Simulation summary

Formula	Space group	Case	Functional	Remark	Result	measured
trigonal InGaAl2P4	P3m1	-	rSCAN	-	theoretical smallest direct gap 1.514 eV	-
cubic Ti3Ir	Fm-3m	-	HSE06 hybrid DFT	without LO-TO splitting	top optical phonon 217 cm⁻¹	-
scheelite-type strontium molybdate	-	-	G0W0+BSE	-	binding energy of the lowest direct exciton 1.767 eV; energy of the lowest bright exciton 4.626 eV; refractive index at 589 nm with excitons 1.915	refractive index 1.91 (at 589 nm)
rhombohedral GaAl4P4As	R3m	-	r2SCAN meta-GGA	without LO-TO splitting	top optical phonon 465 cm⁻¹	-
monoclinic PbHgSTe	Cm	-	PET-MAD-S 1.6 (machine-learned potential)	-	energy of formation -0.34 eV per atom	-
monoclinic In2SiBi2	C2/m	-	PET-OMat-S (machine-learned potential)	-	lowest optical phonon at the zone centre (negative if imaginary) 25.31 cm⁻¹	-
Nb2GaC MAX phase	P63/mmc	+0.75% biaxial strain in the (0001) plane	HSE06 hybrid DFT	-	lowest optical phonon at the zone centre (negative if imaginary) 84.36 cm⁻¹	-
cubic TiAuGa	F-43m	-	r2SCAN meta-GGA	-	mean electron mass 0.81 electron masses	-